First-principles data

According to r2SCAN meta-GGA, TlBiO2Cl2 (Pmmn, orthorhombic) has a density of 6.91 g/cm^3, a ΔE vs. competing phases of 13 meV per atom and a cohesive energy of 3.22 eV/atom.

At the DFT (PBE) level, Nb3S5 (Cm, monoclinic) shows a density of 4.95 g/cm^3, a ΔE vs. competing phases of -26 meV per atom, a cohesive energy of 5.70 eV/atom and a N(E_F) of 0.06 per eV per atom.

According to r2SCAN meta-GGA, Ca3BN3 (P4/mmm, tetragonal) has a density of 2.82 g/cm^3, a ΔE vs. competing phases of -53 meV per atom and a cohesive energy of 5.10 eV/atom.

According to r2SCAN meta-GGA, TaRhSi (Pnma, orthorhombic) has a density of 11.92 g/cm^3, a ΔE vs. competing phases of -150 meV per atom, a cohesive energy of 6.91 eV/atom and a N(E_F) of 0.17 per eV per atom.

According to r2SCAN+U, Fe2SbF3 (C2, monoclinic) has a density of 4.78 g/cm^3 and a ΔE vs. competing phases of 291 meV per atom.

According to r2SCAN+rVV10, Ca3Fe2O5Br2 (Imm2, orthorhombic) has a density of 4.21 g/cm^3, a ΔE vs. competing phases of 0 meV per atom and a cohesive energy of 5.23 eV/atom.

At the r2SCAN+U level, CsNiAsO4 (R-3, rhombohedral) shows a density of 4.75 g/cm^3 and a ΔE vs. competing phases of -31 meV per atom.

According to r2SCAN meta-GGA, Ru2SiB2 (I4/mmm) has a density of 7.90 g/cm^3, a ΔE vs. competing phases of 405 meV per atom, a cohesive energy of 5.98 eV/atom and a N(E_F) of 0.20 per eV per atom.

Experiment gives SnO2 (rutile, P42/mnm) a cohesive energy of 330 kcal/mol. Experiment gives SnO2 (tetragonal, hexagonal or orthorhombic) a density of 6.95 g/cm³. At the DFT (PBE) level, pyrite-type SnO2 (Pa-3) shows a density of 7.25 g/cm^3, a ΔE vs. competing phases of 102 meV per atom and a cohesive energy of 4.65 eV/atom.

At the r2SCAN+D3 level, BaSbCl (Pnma, orthorhombic) shows a density of 5.15 g/cm^3, a ΔE vs. competing phases of -10 meV per atom and a N(E_F) of 0.00 per eV per atom.

At the DFT (PBE) level, CaMgAg (Pnma) shows a density of 3.77 g/cm^3, a ΔE vs. competing phases of -49 meV per atom, a cohesive energy of 2.28 eV/atom and a N(E_F) of 0.54 per eV per atom.

According to DFT (PBE), Be2PN3 (Imm2, orthorhombic) (no spin) has a density of 3.19 g/cm^3 and a cohesive energy of 5.43 eV/atom.